DFT results

With rev-vdW-DF2, we obtain for the reaction cyclo[C(CH₃)N(CH₃)SiN(CH₃)]* → SiN(C(CH₃)(NCH₃))(CH₃)* on Ni(111) a transition-state N–Si bond length for the bond being broken of 2.24 Å, an absolute value of the transition-state imaginary frequency, frozen slab of 235 cm^-1, a q_ads(TS), net Bader charge of -0.04 e and a ΔZPE‡ (forward) of -0.03 eV.
With rev-vdW-DF2, we obtain for the surface reaction SiFN(CH₃)₂_ads → N(CH₃)₂_ads + SiF_ads at the Si/Ti-terminated (0001) surface of Ti₅Si₃ (remark: the program warned about an electronic state) a transition-state N–Si bond length for the bond being broken of 3.30 Å, an absolute value of the transition-state imaginary frequency, frozen slab of 125 cm^-1, a q_ads(TS), net Bader charge of -1.29 e and a ΔZPE‡ (forward) of -0.07 eV.